Calculated properties

Within r²SCAN+rVV10, the reaction AlEt3 → AlEt2* + Et* (AlEt3 = triethylaluminium) on clean (0001) surface of ruthenium (1.01 nm² surface unit cell) (remark: not checked against measurements; other bonds change too) is found to have an adsorbed-product state energy with respect to the isolated reactants (with annealing of the surface) of -3.29 eV.
the reaction Mo(acac)* → Mo* + acac* on Mo(110) (acac: acetylacetonate) was studied in r²SCAN+rVV10//rev-vdW-DF2 (remark: this method puts whole depositions too far uphill), where its ΔE_rxn (species adsorbed separately) equals -0.18 eV.
The etch step (*O)SiF3 + PF3(g) → *OPF2 + SiF4(g) (PF3 breaking the last Si-O back bond; once the site has reacted with 2 HF) on α-cristobalite SiO2(101) with 4.9 single silanols per nm² (1.63 nm² cell) was studied in rev-vdW-DF2//r²SCAN+rVV10 (remark: not checked against measurements), where its overall reaction energy (isolated reactants to isolated products) equals 0.04 eV.